First-principles data

Q: What does r²SCAN+rVV10 give for Tl6ICl5 (C2/m)?
A: The hole mass along an axis tilted 6° from [10−1] is 0.34 m₀, the hole mass along an axis tilted 8° from [101] is 0.61 m₀ and the effective mass of holes in the b direction is 0.62 m₀.

Task: estimate the r²SCAN result for tetragonal CaNi4Si6 (#121).
Answer: colour parameter L* 76, CIELAB red-green coordinate a* -6, yellowness (b*) -5 and CIELAB chroma 8

Q: What does r²SCAN give for ScZrCu4Ga2 (P-6m2)?
A: The orbital-resolved DOS at E_F for Sc 3d (eV⁻¹ per Sc atom) is 0.61, the orbital-resolved DOS at E_F for Zr 4d (eV⁻¹ per Zr atom) is 0.71, the orbital-resolved DOS at E_F for Cu 3d (eV⁻¹ per Cu atom) is 0.10, the orbital-resolved DOS at E_F for Ga 4s (eV⁻¹ per Ga atom) is 0.014 and the orbital-resolved DOS at E_F for Ga 4p (eV⁻¹ per Ga atom) is 0.38.

Task: estimate the r²SCAN result for orthorhombic ErReB4 (#55).
Answer: colour parameter L* 72, CIELAB red-green coordinate a* -1, yellowness (b*) 2 and CIELAB chroma 2

Q: What does r²SCAN give for Zr4CuP (P4/mcc)?
A: The optical dielectric constant (real part, 633 nm) is -2.7 and the dielectric loss factor ε″ at 633 nm wavelength is 23.

Q: What does r²SCAN give for monoclinic Na3Ca2PdO6 (#12)?
A: The net magnetization is 0.08 Bohr magnetons per atom.

Task: estimate the r²SCAN result for orthorhombic Np3S5 (#62).
Answer: m_e* along b 3.7 m₀, effective electron mass in the a direction 22 m₀ and c-axis electron effective mass 25 m₀

Task: estimate the r²SCAN result for cubic VCrIrAl (#216).
Answer: imaginary part of the interband dielectric function at 3 eV 29 and imaginary part of the interband dielectric function at 5 eV 8.6